Formula & System & Method & Remark & Result \\
\hline
amorphous Al$_{2}$O$_{3}$/amorphous In$_{3}$GaZn$_{2}$O$_{8}$ heterostructure & O atom (bonded to 1 Al at 1.86 Å and 2 In at 2.02 to 2.15 Å; 4.6 Å from the defect's centre; 0.6 Å into the amorphous In3GaZn2O8 from the interface) at an O vacancy (charge 0; 1.2 Å into the amorphous Al2O3 from the interface) in a stack & PBEsol ΔSCF on HSE06 geometries & atoms' shifts narrowly missed their lab check; one small model of the interface & core-level O 1s binding-energy shift (relative to the mean line inside the amorphous In3GaZn2O8 without the defect) -0.39 eV; initial-state part of the O 1s shift (relative to the mean line inside the amorphous In3GaZn2O8 without the defect) -0.75 eV; final-state (screening) part of the O 1s shift (relative to the mean line inside the amorphous In3GaZn2O8 without the defect) 0.36 eV \\
SiO$_{2}$ film on (11$\bar{2}$0)-oriented 4H-SiC & O atom (bonded to 1 C at 1.42 Å and 1 Si at 1.68 Å with an angle of 116°; 1.4 Å from the defect's centre; 0.4 Å into the amorphous SiO2 from the interface) at a Si vacancy (charge +1; spin moment 1 μB; 0.7 Å into the 4H-SiC from the interface) in a stack & PBEsol ΔSCF on HSE06 geometries & atoms' shifts narrowly missed their lab check; one small model of the interface; the mean of any spin-split line; includes a wider rearrangement of the stack; atoms move off their sites & core-level O 1s binding-energy shift (relative to the mean line inside the amorphous SiO2 without the defect) 0.28 eV \\
amorphous Al$_{2}$O$_{3}$ on ($\bar{2}$01) β-Ga$_{2}$O$_{3}$ & O atom (bonded to 3 Ga at 1.88 to 1.91 Å; 2.7 Å from the defect's centre; 1.0 Å into the β-Ga2O3 from the interface) at interstitial H (charge -1; 1.1 Å into the amorphous Al2O3 from the interface) in a stack & r2SCAN ΔSCF on HSE06 geometries & atoms' shifts narrowly missed their lab check; one small model of the interface; the glass has partly ordered & core-level O 1s binding-energy shift (relative to the mean line inside the β-Ga2O3 without the defect) -0.89 eV \\
amorphous Ga-Zn oxide (Ga:Zn = 5:1) & O atom (of a hydroxyl; neighbours Ga at 1.87 Å (which has 4 O), Ga at 1.91 Å (4 O); H at 0.988 Å; 0.99 Å from the defect) at two interstitial H from a split H2 (charge 0; as one H on metal and a hydroxyl; the metals nearest to either H are Ga at 1.6 Å, Ga at 2.4 Å, Ga at 2.5 Å, Zn at 2.8 Å and Ga at 3.0 Å) & HSE06 ΔSCF on r2SCAN geometries & a learned potential made the glass & core-level O 1s binding-energy shift (relative to its element's mean in the defect-free film) 1.81 eV \\